Calculated properties

Task: estimate the r²SCAN+rVV10 result for initially clean Si(100)-p(2×2) with buckled dimers after adsorption of 1.7 I atoms per nm² (1.18 nm² cell) (remark: from a provisional projection).
Answer: mean ICOHP for I-Si pairs where the added I binds to 1 Si -5.44 eV and ICOBI-derived mean bond order of I–Si bonds formed by added I having 1 Si in the first coordination shell 0.95